Simulation summary

DFT (PBE) predicts that Ge₃Si₃N₈ in Pm, No. 6 has a V/N of 11.6 Å³ per atom.